Simulation summary

When N2(ads) on Ru(0001) with an initial EtCp coverage of 1.9 per nm² (1.59 nm² cell) is calculated with optB88-vdW//rev-vdW-DF2 (remark: the same calculation in rev-vdW-DF2 missed its lab check on clean surfaces; the clean surface's cell may differ in width), the change in adsorption energy relative to the clean surface (positive = weaker binding) is -0.13 eV.